At the DFT (r2SCAN) level, a neutral Ta-site vacancy in C₄SiTaTi₆ [P6̄m2, No. 187] (48 atoms/cell) shows a density of states within about 0.4 eV of the Fermi level of 0.383 states/eV per atom.